First-principles data

At the r2SCAN+rVV10 level, the reaction C4H7O* + H2O → C4H8O + OH* at a full inhibitor layer of butanoic acid (bound by nPrCOOH → C4H7O* + O* + ½ H2; 4.0 per nm²) on bare W(110) (1.48 nm² cell) shows a net Bader charge of the reacting C atom at the TS of -0.32 e and a net Bader charge of the reacting H atom at the TS of 0.51 e.